Calculated properties

NaLiC2O4 in No. 1 by HSE06 => volume per atom 11.8 Å³ per atom
LiThAs in No. 139 by r2SCAN => volume per atom 22.7 Å³ per atom